First-principles data

hybrid DFT (HSE06) predicts that rhombohedral SrCa3SnSi in R-3m, #166 has an E_f of -0.55 eV atom⁻¹.
DFT (r2SCAN) predicts that Sc8B8N3Cl in P3m1 has a net spin moment of 0.00 μB per atom.
DFT (r2SCAN) predicts that monoclinic Y2HfS5 in C2/c, #15 has a density ρ of 4.33 g/cc, an energy relative to competing phases of 64 meV atom⁻¹ and a cohesion energy of 5.79 eV atom⁻¹.
hybrid DFT (HSE06) predicts that rhombohedral Ca2GaSbO6 in R3, #146 has a computed min. direct gap of 5.53 eV and a computed SOC-corrected band gap of 5.23 eV.
DFT (r2SCAN) predicts that rhombohedral CsLiPt4Al8 in R-3m, #166 has a net spin moment of 0.00 μB per atom.
DFT (r2SCAN) gives a (110)-oriented surface of cubic Ni12Si in Im-3, #204 a work function φ of 4.59 eV.
DFT (r2SCAN) gives a (20-21)-oriented surface of hexagonal Ti3SiN2 in P6_3/mmc, #194 a surface formation energy of 1.81 J/m2.
DFT (r2SCAN) gives rhombohedral YZrCu2As3 in R3m, #160 a modulus of elasticity in shear of 39 GPa and an elastic modulus of 104 GPa.
DFT (r2SCAN) gives a (0001)-oriented surface of hexagonal Zn3Ga2N4 in P6_3/mmc, #194 a surface formation energy of 1.37 J/m2.
HSE06+D3 gives Sb3AsO6 in P-1 a computed min. direct gap of 3.20 eV, a computed SOC-corrected band gap of 3.19 eV, a density ρ of 5.65 g/cc and an energy relative to competing phases of 17 meV atom⁻¹.
DFT (r2SCAN) gives Ba3Pt7Au8 in P-62m an E_f of -0.55 eV atom⁻¹.
r²SCAN+rVV10 gives cubic tin telluride (SnTe) in P2_13, #198 a density ρ of 6.24 g/cc, an energy relative to competing phases of 36 meV atom⁻¹ and a cohesion energy of 3.23 eV atom⁻¹. Measurements on SnTe (Fm-3m) find a cohesive energy of 568 kJ/mol, or 2.94 eV per atom (heats of formation). Measurements on SnTe (β, cubic, Fm-3m) find a density of 6.445 g/cm³.
DFT (r2SCAN) predicts that rhombohedral Ca4SnSe2S3 in R-3m, #166 has an E_f of -1.99 eV atom⁻¹.
DFT (r2SCAN) predicts that hexagonal La3TaSe3S4 in P6_3, #173 has a compression modulus of 53 GPa.
r²SCAN+rVV10 gives triclinic KWTe2 in P-1, #2 an E_f of -0.32 eV atom⁻¹.
DFT (r2SCAN) gives the (100) surface of Na14Tl in P42/mnm (remark: perhaps lowered by a distortion) a surface formation energy of 0.24 J/m2.
r²SCAN+rVV10 gives KPtGa4Ge2 in R-3m a density ρ of 6.31 g/cc, an energy relative to competing phases of 62 meV atom⁻¹, a cohesion energy of 3.72 eV atom⁻¹ and a DOS at the Fermi level of 0.29 per eV per atom.
DFT (r2SCAN) gives YRh3Sn2 in P6/mmm a net spin moment of 0.00 μB per atom.
DFT (r2SCAN) predicts that triclinic LiGdCd10O8S4 in P1, #1 has an average volume per atom of 17.9 Å3/atom.
DFT (r2SCAN) gives hexagonal ThNi2Ir3 in P6/mmm, #191 a net spin moment of 0.00 μB per atom.
DFT (r2SCAN) predicts that a (001)-oriented surface of tetragonal La3Al2O7 in I4/mmm, #139 has a surface formation energy of 0.94 J/m2.
DFT (r2SCAN) predicts that a (11-1)-oriented surface of monoclinic Ag2CuVO4 in Cc, #9 (remark: may be polar) has a surface formation energy of 0.50 J/m2.
DFT (r2SCAN) gives the (110) surface of Li4Pr2BeSiO8 in P-42m a surface formation energy of 1.08 J/m2.
optB86b-vdW predicts that orthorhombic SnGeTeSe in Pmc2_1, #26 has a computed bandgap of 0.22 eV.
hybrid DFT (HSE06) gives triclinic In17Mo2TcSbO36 in P1, #1 a computed bandgap of 2.18 eV.
r²SCAN+rVV10 predicts that monoclinic InHf3S6 in C2/m, #12 has a compression modulus of 31 GPa.
r²SCAN+rVV10 gives trigonal GaCr8Te16 in P-3m1, #164 a maximum atomic magnetic moment μ_max of 3.09 μB, a net magnetization of 0.00 T, an absolute value of the spin polarization at EF of 0.00 % and an energy of the lowest non-ferromagnetic order relative to the ferromagnetic state of -5 meV per magnetic atom.
r²SCAN+rVV10 predicts that a (21-30)-oriented surface of hexagonal MgZnBeTe3 in P6_1, #169 has a surface formation energy of 0.44 J/m2.
DFT (r2SCAN) gives monoclinic Pt4AlGe2Si in P2_1, #4 a density ρ of 12.87 g/cc, an energy relative to competing phases of 3 meV atom⁻¹, a cohesion energy of 5.54 eV atom⁻¹ and a DOS at the Fermi level of 0.21 per eV per atom.
hybrid DFT (HSE06) predicts that orthorhombic ZnVO3F in Pmn2_1, #31 has a computed min. direct gap of 2.84 eV.
DFT (r2SCAN) gives rhombohedral RePt in R-3m, #166 a modulus of elasticity in shear of 172 GPa and an elastic modulus of 442 GPa.
hybrid DFT (HSE06) gives CdZnTe2 in I-42d a computed min. direct gap of 1.88 eV and a computed SOC-corrected band gap of 1.59 eV.